RPBE//rev-vdW-DF2 gives O2 adsorbed on Ru(0001) precovered with 1.3 cod per nm² (1.59 nm² cell, cod: 1,5-cyclooctadiene) (remark: the same calculation in rev-vdW-DF2 missed its lab check on clean surfaces; an adsorbed state may be short-lived; it may split as it lands) an adsorption energy (negative if bound) of -1.45 eV.